First-principles data

Al,Ti-codoped polar orthorhombic (Pca2_1) HfO2 with Al on 12.5% and Ti on 6.25% of the cation sites and compensating vacancies on 3.12% of the O sites, 0 GPa, Hf26Al4Ti2O62 quasirandom supercell, single configuration by r²SCAN+rVV10 (remark: the polar phase is strongly distorted) -> mean Z* of Al 3.34 e, mean Z* of Hf 5.13 e, mean Z* of Ti 5.10 e, mean Z* of O -2.53 e
tetragonal (P42/nmc) HfO2 with Al on 12.5% of the cation sites and compensating vacancies on 3.12% of the O sites, with the dopants filling adjacent cation planes in turn, normal to the polar phase's a axis, fully relaxed Hf28Al4O62 supercell by r²SCAN+rVV10 (remark: the tetragonal cell is distorted, and is tetragonal only on average; the cell is held, and may deform if free) -> mean Z* of Al 3.22 e, mean Z* of Hf 5.11 e, mean Z* of O -2.52 e
wurtzite-structure AlN containing 8.33 at.% magnesium and 8.33 at.% titanium relative to total cations, film orientation (0001), +2% biaxial strain, Al40Mg4Ti4N48 simulation cell, one quasi-random structure by r²SCAN+rVV10 -> mean Born effective charge of aluminum at right angles to the c axis 2.59 e, mean BEC of Al along c 2.78 e, mean Born effective charge of magnesium at right angles to the c axis 1.82 e, mean BEC of Mg along c 2.15 e, mean Born effective charge of titanium at right angles to the c axis 3.40 e, mean BEC of Ti along c 3.95 e
wz-AlN with a cation-site La concentration of 8.33%, 0 GPa, Al44La4N48 quasirandom supercell, single configuration by r²SCAN+rVV10 -> mean Born effective charge of aluminum at right angles to the c axis 2.57 e, mean BEC of Al along c 2.72 e, mean Born effective charge of lanthanum at right angles to the c axis 3.83 e, mean BEC of La along c 3.86 e, mean Born effective charge of nitrogen at right angles to the c axis -2.68 e, mean BEC of N along c -2.81 e
wurtzite-structure AlN containing 8.33 at.% zinc and 8.33 at.% titanium relative to total cations, film orientation (0001), +2% biaxial strain, Al40Zn4Ti4N48 simulation cell, one quasi-random structure by r²SCAN+rVV10 -> mean Born effective charge of aluminum at right angles to the c axis 2.60 e, mean BEC of Al along c 2.78 e, mean Born effective charge of zinc at right angles to the c axis 1.83 e, mean BEC of Zn along c 2.10 e, mean Born effective charge of titanium at right angles to the c axis 3.37 e, mean BEC of Ti along c 4.17 e
wurtzite Al0.75Sc0.25N with In on 8.33% of the cation sites, stress-free, one quasi-random Al32Sc12In4N48 cell by r²SCAN+rVV10 -> mean Born effective charge of aluminum at right angles to the c axis 2.62 e, mean BEC of Al along c 2.73 e, mean Born effective charge of indium at right angles to the c axis 2.68 e, mean BEC of In along c 2.88 e, mean Born effective charge of scandium at right angles to the c axis 2.99 e, mean BEC of Sc along c 3.25 e
wurtzite-structure AlN containing 16.7 at.% magnesium and 16.7 at.% zirconium relative to total cations, 0 GPa, Al32Mg8Zr8N48 quasirandom supercell, single configuration by r²SCAN+rVV10 -> mean Born effective charge of aluminum at right angles to the c axis 2.62 e, mean BEC of Al along c 2.74 e, mean Born effective charge of magnesium at right angles to the c axis 1.84 e, mean BEC of Mg along c 2.03 e, mean Born effective charge of zirconium at right angles to the c axis 3.84 e, mean BEC of Zr along c 4.20 e
polar o-Hf0.5Zr0.5O2 co-doped on the cation sublattice with Al (3.12%) and Ta (3.12%), 0 GPa, Hf15Zr15AlTaO64 quasirandom supercell, single configuration by r²SCAN+rVV10 -> mean Z* of Al 3.50 e, mean Z* of Hf 5.24 e, mean Z* of Zr 5.31 e, mean Z* of Ta 6.27 e, mean Z* of O -2.63 e
Al-Nb co-doped m-HfO2 (P21/c), 6.25 cat% Al and 6.25 cat% Nb, 0 GPa, Hf28Al2Nb2O64 quasirandom supercell, single configuration by r²SCAN+rVV10 -> mean Z* of Al 3.49 e, mean Z* of Hf 5.14 e, mean Z* of Nb 6.20 e, mean Z* of O -2.55 e
Al-doped tetragonal (P42/nmc) HfO2 with Al on 6.25% of cation sites and compensating vacancies on 1.56% of O sites, epitaxial constraint: polar phase (111), biaxial strain -2%, orientation of lowest energy for this phase, 1 SQS, Hf30Al2O63 by r²SCAN+rVV10 (remark: the tetragonal cell is distorted, and is tetragonal only on average) -> mean Z* of Al 3.09 e, mean Z* of Hf 5.16 e, mean Z* of O -2.55 e
wz-AlN with a cation-site Cr concentration of 4.17%, 0 GPa, Al46Cr2N48 quasirandom supercell, single configuration by r²SCAN+rVV10 -> mean Born effective charge of aluminum at right angles to the c axis 2.55 e, mean BEC of Al along c 2.70 e, mean Born effective charge of chromium at right angles to the c axis 2.36 e, mean BEC of Cr along c 2.45 e, mean Born effective charge of nitrogen at right angles to the c axis -2.54 e, mean BEC of N along c -2.69 e
wurtzite AlN alloyed with Y at 8.33% of cation sites, with Y filling contiguous (0001) planes in turn, fully relaxed Al44Y4N48 supercell by r²SCAN+rVV10 -> mean Born effective charge of aluminum at right angles to the c axis 2.56 e, mean BEC of Al along c 2.71 e, mean Born effective charge of yttrium at right angles to the c axis 3.25 e, mean BEC of Y along c 3.01 e, mean Born effective charge of nitrogen at right angles to the c axis -2.62 e, mean BEC of N along c -2.73 e
wurtzite-structure AlN containing 8.33 at.% magnesium and 8.33 at.% zirconium relative to total cations, film orientation (0001), +2% biaxial strain, Al40Mg4Zr4N48 simulation cell, one quasi-random structure by r²SCAN+rVV10 -> mean Born effective charge of aluminum at right angles to the c axis 2.57 e, mean BEC of Al along c 2.76 e, mean Born effective charge of magnesium at right angles to the c axis 1.83 e, mean BEC of Mg along c 2.10 e, mean Born effective charge of zirconium at right angles to the c axis 3.77 e, mean BEC of Zr along c 4.30 e
wurtzite-structure AlN containing 8.33 at.% calcium and 8.33 at.% titanium relative to total cations, film orientation (0001), +3% biaxial strain, Al40Ca4Ti4N48 simulation cell, one quasi-random structure by r²SCAN+rVV10 -> mean Born effective charge of aluminum at right angles to the c axis 2.60 e, mean BEC of Al along c 2.79 e, mean Born effective charge of calcium at right angles to the c axis 2.11 e, mean BEC of Ca along c 2.39 e, mean Born effective charge of titanium at right angles to the c axis 3.45 e, mean BEC of Ti along c 4.00 e
Al-doped m-ZrO2 (P21/c), 6.25 cat% Al, with 1.56% compensating O vacancies, epitaxial constraint: polar phase (001), biaxial strain 0%, orientation of lowest energy for this phase, 1 SQS, Zr30Al2O63 by r²SCAN+rVV10 -> mean Z* of Al 3.34 e, mean Z* of Zr 5.24 e, mean Z* of O -2.60 e
tetragonal (P42/nmc) HfO2 with Al on 6.25% of the cation sites and Nb on 6.25% of the cation sites, clamped to the polar phase's (001) plane at +2% biaxial strain, in its own lowest orientation, one quasi-random Hf28Al2Nb2O64 cell by r²SCAN+rVV10 (remark: the tetragonal cell is distorted, and is tetragonal only on average) -> mean Z* of Al 3.24 e, mean Z* of Hf 5.13 e, mean Z* of Nb 5.89 e, mean Z* of O -2.53 e
wz-AlN with a cation-site In concentration of 16.7%, film orientation (0001), -2% biaxial strain, Al40In8N48 simulation cell, one quasi-random structure by r²SCAN+rVV10 -> mean Born effective charge of aluminum at right angles to the c axis 2.55 e, mean BEC of Al along c 2.68 e, mean Born effective charge of indium at right angles to the c axis 2.63 e, mean BEC of In along c 2.82 e, mean Born effective charge of nitrogen at right angles to the c axis -2.56 e, mean BEC of N along c -2.70 e
tetragonal (P42/nmc) Hf0.5Zr0.5O2 with Al on 3.12% of the cation sites, Ga on 3.12% of the cation sites and compensating vacancies on 1.56% of the O sites, stress-free, one quasi-random Hf15Zr15AlGaO63 cell by r²SCAN+rVV10 (remark: the tetragonal cell is distorted, and is tetragonal only on average; the cell is held, and may deform if free; the atoms moved further after the cell was relaxed, which leaves some stress) -> mean Z* of Al 3.24 e, mean Z* of Hf 5.21 e, mean Z* of Zr 5.34 e, mean Z* of Ga 3.30 e, mean Z* of O -2.61 e
wurtzite-structure AlN containing 12.5 at.% calcium and 12.5 at.% zirconium relative to total cations, 0 GPa, Al36Ca6Zr6N48 quasirandom supercell, single configuration by r²SCAN+rVV10 -> mean Born effective charge of aluminum at right angles to the c axis 2.61 e, mean BEC of Al along c 2.73 e, mean Born effective charge of zirconium at right angles to the c axis 3.79 e, mean BEC of Zr along c 4.10 e, mean Born effective charge of calcium at right angles to the c axis 2.13 e, mean BEC of Ca along c 2.23 e
wurtzite AlN with Zn on 4.17% of the cation sites and Hf on 4.17% of the cation sites, stress-free, one quasi-random Al44Zn2Hf2N48 cell by r²SCAN+rVV10 -> mean Born effective charge of aluminum at right angles to the c axis 2.56 e, mean BEC of Al along c 2.71 e, mean Born effective charge of zinc at right angles to the c axis 1.77 e, mean BEC of Zn along c 1.86 e, mean Born effective charge of hafnium at right angles to the c axis 3.40 e, mean BEC of Hf along c 3.99 e
wurtzite-structure Al0.67Sc0.33N containing 8.33 at.% zinc and 8.33 at.% titanium relative to total cations, 0 GPa, Al24Sc16Ti4Zn4N48 quasirandom supercell, single configuration by r²SCAN+rVV10 -> mean Born effective charge of aluminum at right angles to the c axis 2.71 e, mean BEC of Al along c 2.81 e, mean Born effective charge of scandium at right angles to the c axis 3.05 e, mean BEC of Sc along c 3.36 e, mean Born effective charge of titanium at right angles to the c axis 3.56 e, mean BEC of Ti along c 4.10 e
wurtzite-type AlN with scandium on 25% of the cation sites, segregated to every second (0001) plane, fully relaxed Al36Sc12N48 supercell by r²SCAN+rVV10 -> mean Born effective charge of aluminum at right angles to the c axis 2.60 e, mean BEC of Al along c 2.73 e, mean Born effective charge of scandium at right angles to the c axis 3.09 e, mean BEC of Sc along c 3.09 e, mean Born effective charge of nitrogen at right angles to the c axis -2.72 e, mean BEC of N along c -2.82 e
wurtzite AlN with Mg on 16.7% of the cation sites and Zr on 16.7% of the cation sites, (0001) film at +2% biaxial strain, one quasi-random Al32Mg8Zr8N48 cell by r²SCAN+rVV10 -> mean Born effective charge of aluminum at right angles to the c axis 2.62 e, mean BEC of Al along c 2.79 e, mean Born effective charge of magnesium at right angles to the c axis 1.84 e, mean BEC of Mg along c 2.06 e, mean Born effective charge of zirconium at right angles to the c axis 3.82 e, mean BEC of Zr along c 4.34 e
wurtzite-structure AlN containing 8.33 at.% gallium and 8.33 at.% lanthanum relative to total cations, 0 GPa, Al40Ga4La4N48 quasirandom supercell, single configuration by r²SCAN+rVV10 -> mean Born effective charge of aluminum at right angles to the c axis 2.58 e, mean BEC of Al along c 2.73 e, mean Born effective charge of gallium at right angles to the c axis 2.62 e, mean BEC of Ga along c 2.76 e, mean Born effective charge of lanthanum at right angles to the c axis 3.81 e, mean BEC of La along c 3.76 e